Simulation summary

## Sc4S7O (Cm, monoclinic)
SevenNet-0 (machine-learned potential) results
remark: doubtful: it relaxed to a cell whose proportions differ from the given one's by over 8%
mean atomic volume: 19 Å³ per atom

## Hf2ZrTi3N6 (C2/m), at 9 GPa
PET-OMat-S (machine-learned potential) results
mean atomic volume: 10 Å³ per atom

## Zn6MoZr (P4/mmm, tetragonal)
r2SCAN+rVV10 results
mean atomic volume: 15 Å³ per atom

## Ta2Pb (I4/mmm), -1.2% biaxial strain in the (110) plane
MACE-MPA-0 (machine-learned potential) results
mean atomic volume: 19 Å³ per atom